First-principles data

When substitutional phosphorus on the nitrogen site in α-Si$_{3}$N$_{4}$ (No. 159) (6c site, 3-fold coordinated by silicon, average site–Si distance 1.73 Å) is calculated with r2SCAN meta-GGA (remark: may be far off, from a poor partition), the QTAIM charge of the P atom with the defect in the +2 charge state is -0.83 e, the QTAIM charge of the P atom with the defect in the +1 charge state is -1.60 e, the QTAIM charge of the P atom with the defect in the 0 charge state is -2.08 e and the QTAIM charge of the P atom with the defect in the -2 charge state is -2.04 e.
We ran HSE06 on r²SCAN+rVV10 geometries on GaN:B (8.33 cat%), layered hexagonal structure with the layers fixed flat (in-plane lattice fixed to that of wurtzite (0001) at 0% biaxial strain, one Ga$_{44}$B$_{4}$N$_{48}$ special quasirandom structure) (remark: not checked against measurements) and found that its valence-band edge referenced to that of the wurtzite film, with anion-site alignment is -0.09 eV and its E$_{CBM}$ − E$_{CBM}$(wurtzite film), aligned at the anions is -0.03 eV.
When Ru(chd) adsorbed on Ru(10-11) (chd: 1,3-cyclohexadiene) is calculated with r²SCAN+rVV10//rev-vdW-DF2 (remark: the same calculation in rev-vdW-DF2 missed its lab check), the formation energy E$_{f}$ with respect to solid ruthenium and gaseous CH$_{4}$ and H$_{2}$ is 5.30 eV.
We ran ωB97M-V//r²SCAN+rVV10 on tetraisopropoxohafnium adsorbed on amorphous SiO$_{2}$ with 4.1 OH per 100 Å² of surface (1.45 nm² supercell) (remark: not checked against measurements; one patch of a glass that a learned potential made; the slab has a lower form) and found that its ΔE$_{ads}$ for the molecularly adsorbed state (negative = stable) is -1.64 eV.
We ran r2SCAN meta-GGA on a Zn atom (bonded to 4 O; 3.02 Å from the defect) at an O vacancy (charge +2; the missing O was bonded to 2 Ga and 1 Zn; nearest metals Ga at 2.2 Å, Zn at 2.3 Å, Ga at 2.6 Å, Zn at 3.0 Å and Ga at 3.3 Å) in low-density amorphous structure of InGaZnO$_{4}$ at 5.24 grams per cubic centimetre (remark: such values missed their lab check; a learned potential made the glass; the structure isn't a minimum in HSE06; includes a lasting rearrangement of the glass) and found that its electric quadrupole interaction constant C_Q(⁶⁷Zn) is 17.0 MHz and its asymmetry parameter of the nuclear quadrupole interaction is 0.76.
We ran harmonic transition-state theory on RPBE//rev-vdW-DF2 on CH$_{2}$N* → CH$_{2}$* + N* on Ir(111) and found that its log10 of the forward rate coefficient in s⁻¹ at 200 °C is -2.5, its log10 of the forward rate coefficient in s⁻¹ at 300 °C is 0.3, its log10 of the forward rate coefficient in s⁻¹ at 400 °C is 2.3 and its log10 of the reverse rate constant in s⁻¹ at 300 °C, per site at unit coverages is 0.6.
When the MoO(CH$_{2}$CHCHCH$_{2}$)* fragmentation step giving MoO* + CH$_{2}$CHCHCH$_{2}$* on an Mo(110) slab is calculated with harmonic transition-state theory on RPBE//rev-vdW-DF2, the log10 of the reverse rate constant in s⁻¹ at 300 °C, per site at unit coverages is 8.7.
We ran DFT-LDA on polar orthorhombic (Pca21) ZrO$_{2}$ with La on 6.25% of the cation sites and compensating vacancies on 1.56% of the O sites (stress-free, one Zr$_{30}$La$_{2}$O$_{63}$ SQS, monodomain, 1 = long axis, 3 = polarization direction with fluorite as the nonpolar reference) (remark: not checked against measurements) and found that its stiffness coefficient C11 is 366 GPa, its stiffness coefficient C22 is 361 GPa, its stiffness coefficient C33 is 353 GPa, its stiffness coefficient C23 is 128 GPa, its stiffness coefficient C13 is 124 GPa and its stiffness coefficient C12 is 152 GPa.
We ran HSE06 on r²SCAN+rVV10 geometries on a free-standing (001) film of 6 cation layers cut from non-polar orthorhombic (Pbcn) ZrO2 (indexed on a 5.0 × 5.6 × 5.2 Å cell, with 2 H2O taken up on each face per 28 Å² cell) (remark: the same calculation in r2SCAN+rVV10 missed its lab check; the Pbcn crystal isn't quite a minimum; it may have no barrier to the lower form; rough, as the bare film leaves this phase; only metastable) and found that its ΔE per adsorbed H$_{2}$O with respect to the clean film (negative when adsorption is favored) is -1.447 eV.
When substitutional zirconium on the aluminum site in sapphire (Al$_{2}$O$_{3}$) (defects of charge +1 at 1×10²⁰ cm⁻³, no scattering by free electrons or holes, mean over crystal directions) is calculated with PBEsol (partly with r²SCAN force constants) + T-matrix and Boltzmann transport (remark: the same calculation in r2SCAN missed its lab check on dopants that give free carriers; the defect's scattering is probably a little low), the relative decrease in lattice thermal conductivity κ$_{L}$ at 300 K is 27 % and the defect contribution to the thermal resistivity at 300 K is 9.9 m K/kW.
We ran ωB97M-V/SMD//B3LYP-D4 with no outer waters on [Cu(C$_{2}$H$_{4}$NO$_{2}$)(H$_{2}$O)]⁰(aq) (distorted T-shaped, singlet, ligand bound by 1 amine N and 1 carboxyl O; ligand, in any protonation state: glycinate) and found that its ε$_{HOMO}$ is -8.419 eV, its lowest unoccupied molecular orbital (LUMO) energy (state may be diffuse) is 0.624 eV, its continuum solvation energy is -157.5 kJ/mol and its molecular electric dipole moment is 15.27 D.
When TaCl$_{5}$ on the fully Si–CH$_{3}$ terminated Si(111) surface (coverage 0.87 × 10¹⁴ cm⁻², molecular state) is calculated with r²SCAN+rVV10 (remark: the gap nearly closes, so it's sensitive to the cell and method), the substrate deformation energy E$_{def}$,sub is 0.00 eV, the E$_{def}$(adsorbate) is 0.10 eV, the interaction term of the adsorption energy, with adsorbate and surface in their deformed geometries is -0.51 eV, the change in nonlocal dispersion energy on adsorption is -0.33 eV, the change in vibrational zero-point energy (ZPE) due to adsorption is 0.01 eV and the top harmonic vibrational wavenumber of the adsorbate is 427 cm-1.
When Al migration by the interstitial mechanism in HfO2 (Pca21) (path: the lowest for long-range travel along one line, charge +1) is calculated with HSE06 hybrid DFT (remark: not checked against measurements), the lowest principal component of the activation elastic dipole tensor, transition state minus the orientation average of the ground state (positive if the crystal expands) is -2.1 eV, the second-largest eigenvalue of the migration dipole tensor P$_{sad}$ − ⟨P$_{gs}$⟩, ground state averaged over its orientations, positive sign for dilation is 3.7 eV and the highest principal value of the activation elastic dipole tensor (saddle point minus orientation-averaged ground state, positive for expansion) is 25.1 eV.
When an extra Ag atom in amorphous Na2Si2O5 (charge 0, mean over cells) is calculated with PBEsol on r²SCAN geometries (remark: not checked against measurements; a learned potential made the glass), the overall barrier to travel 10 Å from the most stable position is 0.75 eV.
We ran a collision-limit estimate on ωB97M-V//PBE0-D3(BJ) with Lindemann falloff on the gas-phase reaction TiF3 → TiF2 + F (remark: not checked against measurements) and found that its log10 of the upper-bound first-order rate constant (s⁻¹) at 300 °C under 100 Pa of N$_{2}$ is -41.1.
When a Ga atom (bonded to 6 O; 3.69 Å from the defect) at an O vacancy (charge 0; the missing O was bonded to 3 Ga; nearest metals Ga at 1.5 Å, Ga at 1.7 Å, Ga at 2.3 Å, Ga at 3.1 Å and Zn at 3.1 Å) in a-InGaZnO (In:Ga:Zn = 1:4:1) is calculated with LAK on r²SCAN geometries (remark: such values missed their lab check; a learned potential made the glass), the NQCC C_Q for Ga-71 is -5.4 MHz.
We ran HISS on interstitial molecular O$_{2}$ in amorphous In-Ga-Zn-O with In:Ga:Zn of 3:1:1 (cavity-adjacent position occupied in the 0 charge state by spin-triplet O$_{2}$, both O atoms uncoordinated by metal, ε$_{F}$ at the CBM, chemical potential taken from O$_{2}$ gas) (remark: a learned potential made the glass; not checked against measurements, and a related check on crystals missed; without dispersion; one site in one model; includes a lasting rearrangement of the glass) and found that its formation energy in charge state 0 is 0.66 eV and its formation energy in charge state -1 is -0.06 eV.
When a single Sb adatom on Cu(100) is calculated with DFT (PBEsol) (remark: not checked against measurements), the E$_{ads}$ (vs. isolated atom, negative = bound) is -4.024 eV.
We ran ωB97X-D3(BJ) on the reactant complex of the gas-phase reaction CoCp(CO) + SiH3NHSiH3 → CoH(N(SiH3)2)Cp(CO) (triplet; second reactant: a molecular model of an imide bridge; surface modeled: silicon nitride) and found that its length of the H–N bond that is cleaved in the reaction is 1.01 Å, its Mayer bond order (MBO) of the H–N bond cleaved during the reaction is 0.90, its d(Co–H) for the bond formed by the reaction is 2.71 Å, its Co-H Mayer bond order (bond formed by the reaction) is 0.02, its d(Co–N) for the bond formed by the reaction is 2.38 Å and its Co-N Mayer bond order (bond formed by the reaction) is 0.17.
We ran HSE06 on r²SCAN geometries on an O atom (bonded to 4 Zn; 3.16 Å from the defect) at an O vacancy holding two H (charge 0; as two H on metals; the missing O was bonded to 4 Zn; nearest metals Zn at 1.7 Å, Zn at 1.8 Å, Zn at 2.8 Å, Zn at 2.9 Å and Zn at 3.7 Å) in amorphous GaZnO_x (Ga/Zn = 1/5) (remark: such values missed their lab check; a learned potential made the glass) and found that its ¹⁷O quadrupole coupling C_Q (eQV_zz/h) is -2.85 MHz.